Computed values

## clean Ru(0001) surface, bis(ethylcyclopentadienyl)ruthenium adsorbed on a full inhibitor layer of hexafluoroacetylacetone (enol) (bound by Hhfac → C5HO2F6* + ½ H2; 2.5 per nm²), in-plane cell area 1.57 nm², pressure of the gas 10 Pa
transition-state theory on optB88-vdW//r2SCAN+rVV10 results
remark: not checked against measurements; with estimated vibrations
log10 of the equilibrium fractional coverage by the intact molecule, ignoring reactions (250 °C): -6.4